Simulation summary

DFT (r2SCAN) run on monoclinic Sr2SnO2Se2 (space group C2/m) finished: ratio of bulk modulus to shear modulus = 1.99, longitudinal speed of sound = 4.22 km s⁻¹, transverse sound velocity = 2.31 km s⁻¹, average sound velocity = 2.58 km s⁻¹, Debye temp. = 276 K, minimum lattice contribution to the thermal conductivity = 0.64 W/(m·K)
DFT (r2SCAN) run on tetragonal lead zirconium oxide (PbZrO4) (space group I4_1/a) finished: ratio of bulk modulus to shear modulus = 4.10, longitudinal speed of sound = 5.26 km s⁻¹, transverse sound velocity = 2.26 km s⁻¹, average sound velocity = 2.55 km s⁻¹, Debye temp. = 330 K, minimum lattice contribution to the thermal conductivity = 1.0 W/(m·K)
DFT (r2SCAN) run on TiAgZn (space group P4/nmm) (remark: metallic, and in good metals electrons carry most of the heat) finished: ratio of bulk modulus to shear modulus = 2.78, longitudinal speed of sound = 4.61 km s⁻¹, transverse sound velocity = 2.27 km s⁻¹, average sound velocity = 2.55 km s⁻¹, Debye temp. = 301 K, minimum lattice contribution to the thermal conductivity = 0.80 W/(m·K)
DFT (r2SCAN) run on orthorhombic strontium hafnium oxide (space group Imma) finished: ratio of bulk modulus to shear modulus = 1.87, longitudinal speed of sound = 6.13 km s⁻¹, transverse sound velocity = 3.42 km s⁻¹, average sound velocity = 3.81 km s⁻¹, Debye temp. = 475 K, minimum lattice contribution to the thermal conductivity = 1.3 W/(m·K); vs observed: SrHfO3 (orthorhombic perovskite, Pnma): longitudinal speed of sound 6118 m/s, or 6.118 km/s (ceramic, 298 K, 91% dense, ultrasonic pulse-echo), transverse speed of sound 3531 m/s (ceramic, 298 K, 91% dense, ultrasonic pulse-echo), Debye temperature 490 K (ceramic, from elastic constants, 91% dense, ultrasonic pulse-echo)